DFT results

1. CH₃CH(C)CH₃* dissociation to CH₃C(C)CH₃* + H* on the NiAl(110) surface exposing both Al and Ni: r²SCAN+rVV10//rev-vdW-DF2 (remark: the same calculation in rev-vdW-DF2 missed its lab check) forward barrier Ea,fwd, referenced to the adsorbed reactant 0.70 eV
2. breakdown of MoO(OH)I₂ already adsorbed on molybdenum (111) into MoOI₂* and OH*: r²SCAN+rVV10//rev-vdW-DF2 (remark: the same calculation in rev-vdW-DF2 missed its lab check; the barrier may be far too high, as the path may not begin at the reactant's lowest pose; only an estimate, as no saddle converged) forward barrier Ea,fwd, referenced to the adsorbed reactant 1.08 eV
3. the reaction Rh(Me-amd)(CO)* → Rh(CO)* + Me-amd* on Rh(111), Me-amd: N,N'-dimethylacetamidinate: optB88-vdW//rev-vdW-DF2 (remark: the same calculation in rev-vdW-DF2 missed its lab check) forward barrier Ea,fwd, referenced to the adsorbed reactant 0.58 eV
4. H atom transfer from adsorbed CH₃CHCH to the Al-terminated Al₃Ti(110) surface, leaving CH₃CCH*: optB88-vdW//rev-vdW-DF2 (remark: the same calculation in rev-vdW-DF2 missed its lab check) forward barrier Ea,fwd, referenced to the adsorbed reactant 0.66 eV
5. reaction Ni(iPr-amd)* → Ni(CH3CH(CH3)NC(CH2)NCH(CH3)CH3)* + H* on Si-terminated NiSi2(111), iPr-amd: N,N'-diisopropylacetamidinate: r²SCAN+rVV10//rev-vdW-DF2 (remark: the same calculation in rev-vdW-DF2 missed its lab check; the barrier may be too low, as DFT didn't follow the whole path) forward barrier Ea,fwd, referenced to the adsorbed reactant 1.55 eV
6. COOH* dissociation to CO₂* + H* on the CoSi₂(110) surface exposing both Co and Si: rev-vdW-DF2 (remark: this method missed its lab check) forward barrier Ea,fwd, referenced to the adsorbed reactant 0.91 eV
7. reaction Ir(acac)(CO)2* → Ir(CH3C(O)CC(CH3)O)(CO)2* + H* on Ir(111) precovered with 7.4 O per nm², 1.61 nm² cell, acac: acetylacetonate: r²SCAN+rVV10//rev-vdW-DF2 (remark: the same calculation in rev-vdW-DF2 missed its lab check on clean surfaces' barriers) forward barrier Ea,fwd, referenced to the adsorbed reactant 1.10 eV, apparent activation energy relative to the gas-phase reactant -0.91 eV, ΔΔE_TS (covered − clean, each vs. gas phase) 1.67 eV
8. the reaction SiH2F* → SiH2* + F* on Ru(0001): RPBE//rev-vdW-DF2 forward barrier Ea,fwd, referenced to the adsorbed reactant 1.51 eV
9. the reaction Si3H8* → SiH3SiHSiH3* + H* on Si-terminated C54-TiSi2(111) precovered with 10.3 Cl per nm², 1.36 nm² cell: RPBE//rev-vdW-DF2 (remark: the surface itself rearranges; the layer rearranges into a lower form than its reference; an adsorbed state may be short-lived; it may split as it lands; the layer has a lower arrangement that the search missed; counts from the reactant's rearranged layer; the top may be too high, as its layer is in a higher form than the reactant's; may include a further rebuilding of the surface; the reactant is unbound in this method, so this means little) forward barrier Ea,fwd, referenced to the adsorbed reactant 2.97 eV
10. the reaction RuH2(PF3)* → RuH(PF3)* + H* on Ru/Si-terminated CsCl-type RuSi(110): r²SCAN+rVV10//rev-vdW-DF2 (remark: the same calculation in rev-vdW-DF2 missed its lab check) forward barrier Ea,fwd, referenced to the adsorbed reactant 0.59 eV
11. transfer of one H atom from adsorbed cyclo[C(CH₂CH₃)CH₂CH₂CH₂CH] to the surface, giving cyclo[C(CH₂CH₃)CH₂CH₂CHCH]*, on the aluminum-terminated (100) facet of RuAl: rev-vdW-DF2 (remark: this method missed its lab check) forward barrier Ea,fwd, referenced to the adsorbed reactant 0.90 eV, apparent activation energy relative to the gas-phase reactant -0.09 eV
12. Ta(NH₂)Br₂* + HBr* formation from Ta(HBr)(NH₂)Br₂* on the (10-11) plane of ε-TaN with a terminating N layer: RPBE//rev-vdW-DF2 (remark: only an estimate, as no saddle converged; the top lies below the separated reactants or products) forward barrier Ea,fwd, referenced to the adsorbed reactant -0.22 eV